Calculations on Ni3GaAs3 (P-1, #2) with r²SCAN+rVV10 yield a net magnetization of 0.00 μ_B/atom.

With r²SCAN+DMFT at 600 K with a fixed double counting, paramagnetic, we obtain for Ca4Ti3VN8 (P4mm, #99) (double counting: fixed, bands: r2scan, kelvin: 600) a PM-state E_gap (DMFT) of 0.0 eV, a max. long-lived local moment mz (DMFT, PM phase) of 0.75 μB and a largest equal-time local moment ⟨m_z²⟩^(1/2) from dynamical mean-field theory (DMFT) of 1.68 μB.